[r2SCAN] Bi6TeO12 (space group R-3): electron density of states mass = 4.0 m_e, effective density of conduction states at 300 K = 2e+20 per cm³, distance to the next conduction band = 0.73 eV, hole mass = 1.8 m_e, hole density of states mass = 5.0 m_e, effective density of valence states at 300 K = 2.8e+20 per cm³